Simulation summary

Crystal & Space group & Case & Functional & Result & lab value \\
\hline
monoclinic Sc2AlIn3N6 & #12 & applied [100]–[010] shear of +1.12% & PET-OMAD-S (machine-learned potential) & energy relative to the unstrained cell 0.551 meV/atom; shear stress 1.376 GPa & - \\
orthorhombic Al4P2AsSb & #25 & +1% [010] uniaxial strain & LDA & volume 22.6 Å³/atom & - \\
3R-CuInO2 & - & - & r2SCAN & lowest optical phonon at the zone centre (negative if imaginary) 127.5 cm⁻¹ & - \\
CdCl2-type CoCl2 & - & uniaxially strained by +1.6% along [11-20], zero transverse strain & vdW-DF-C09 & largest spin moment on one atom 2.468 μB; energy relative to the unstrained cell 0.705 meV/atom; uniaxial stress, positive in tension 0.727 GPa & unstrained CoCl2 (rhombohedral, R-3m): ordered moment = 3.1 μB (for Co, neutron diffraction) \\